When SnSO$_{5}$ (Pnma) (cell parameters taken from TiSO$_{5}$) is calculated with PBE, the effective mass of electrons is 0.52 m0.

When YInGa2O6 (Cm) (+1.2% uniaxial strain along [100]) is calculated with PBE, the effective mass of electrons is 0.27 m0.

When YTlGe$_{2}$N$_{4}$ (I$\bar{4}$) is calculated with PBEsol, the effective mass of electrons is 0.54 m0.

When AgLiCl$_{2}$ (R$\bar{3}$m) is calculated with LDA, the effective mass of electrons is 0.36 m0.

We ran GLLB-SC on Ge$_{3}$Si$_{13}$ (Cm) (-1.6% (001) biaxial strain) and found that its effective mass of electrons is 0.29 m0.

When Co$_{2}$CaO$_{4}$ (Pnma) (ε_[100] = -0.5%, uniaxial) is calculated with PBEsol, the effective mass of electrons is 1.47 m0.

When GaScYN$_{3}$ (C2/m) (cell parameters taken from YScAlN$_{3}$) is calculated with r²SCAN, the effective mass of electrons is 0.37 m0.

We ran r²SCAN on ScInGa2O6 (R3) (-0.75% biaxial strain in the (0001) plane) and found that its effective mass of electrons is 0.31 m0.

We ran rev-vdW-DF2 on Mo$_{4}$S$_{5}$Se$_{3}$ (P3m1) (-1% (0001) biaxial strain) (remark: doubtful) and found that its effective mass of electrons is 0.71 m0.

When TiSiO4 (Cmmm) is calculated with PBEsol+U, the effective mass of electrons is 0.89 m0.

We ran PW91 on HfZr$_{2}$Ca$_{3}$O$_{9}$ (P$\bar{3}$m1) and found that its effective mass of electrons is 0.59 m0.

We ran PBEsol on Al$_{4}$Ga$_{3}$P$_{2}$As$_{5}$ (Cm) (-2% (010) biaxial strain) and found that its effective mass of electrons is 0.33 m0.

We ran PBE on Ba$_{2}$LiNaAs$_{2}$ (P$\bar{6}$2m) (-1.5% (10$\bar{1}$0) biaxial strain) and found that its effective mass of electrons is 0.20 m0.

When W2Mo2S7Se (Pm) (-1% uniaxial strain along [010]) is calculated with WC, the effective mass of electrons is 0.63 m0.

When Ge$_{3}$SiO$_{8}$ (P2/m) (+2% (100) biaxial strain, out-of-plane dimension fixed) is calculated with r²SCAN, the effective mass of electrons is 0.28 m0.

When Mo$_{3}$WS$_{8}$ (P6$_{3}$/mmc) is calculated with GFN1-xTB (tight binding) (remark: doubtful: it relaxed to a cell whose proportions differ from the given one's by over 8%), the effective mass of electrons is 0.78 m0.